DFT results

In2Ga3PAs4 (space group I-4m2)
functional: DFT-PBEsol
Hill shear modulus: 36.29 GPa
Young's modulus (Voigt–Reuss–Hill average): 91.87 GPa
single-crystal elastic constant C11: 120.7 GPa
single-crystal elastic constant C12: 25.64 GPa
single-crystal elastic constant C13: 49.04 GPa

Ga4P2AsSb (space group R3m)
functional: MACE-MPA-0 (machine-learned potential)
Hill shear modulus: 33.33 GPa
Young's modulus (Voigt–Reuss–Hill average): 85.42 GPa
single-crystal elastic constant C11: 111.2 GPa
single-crystal elastic constant C12: 41.32 GPa
single-crystal elastic constant C13: 38.32 GPa
single-crystal elastic constant C33: 128.4 GPa

orthorhombic PdNiGe₂ (space group #31)
functional: PET-OMat-S (machine-learned potential)
Hill shear modulus: 43.23 GPa
Young's modulus (Voigt–Reuss–Hill average): 116.0 GPa

monoclinic ordered Zr₀.₅Ti₀.₅Si (space group #6)
functional: MACE-MPA-0 (machine-learned potential)
Hill shear modulus: 93.28 GPa
Young's modulus (Voigt–Reuss–Hill average): 230.8 GPa
VRH Poisson's ratio: 0.237

rhombohedral Ti₃Mo₃Co₇ (space group #160)
functional: EAM (force field)
Hill shear modulus: 63.16 GPa
Young's modulus (Voigt–Reuss–Hill average): 167.4 GPa
single-crystal elastic constant C11: 272.4 GPa
single-crystal elastic constant C12: 123.8 GPa
single-crystal elastic constant C13: 100.3 GPa
single-crystal elastic constant C33: 250.6 GPa

PdPt3Ge2Si2 (space group Pm)
functional: PET-MAD-S 1.6 (machine-learned potential)
Hill shear modulus: 57.84 GPa
Young's modulus (Voigt–Reuss–Hill average): 154.0 GPa
highest zone-center phonon frequency of the computed cell: 360.2 cm⁻¹
formation energy referenced to the Pmc21 phases of Pt₂GeSi and Pd₂GeSi: -5.489 meV/atom

monoclinic HfZrTa₄Nb₆N₁₂ (space group #8)
functional: SevenNet-l3i5 (machine-learned potential)
Hill shear modulus: 145.4 GPa
Young's modulus (Voigt–Reuss–Hill average): 377.2 GPa
highest zone-center phonon frequency of the computed cell: 674.4 cm⁻¹
formation energy referenced to the Pm phases of HfTa₂Nb₃N₆ and ZrTa₂Nb₃N₆: -0.701 meV/atom

Si5Ge4Sn (space group Imm2)
functional: PET-OMAD-S (machine-learned potential)
Hill shear modulus: 39.00 GPa
Young's modulus (Voigt–Reuss–Hill average): 99.07 GPa
VRH Poisson's ratio: 0.270
Vickers hardness H_V from an empirical formula: 5.888 GPa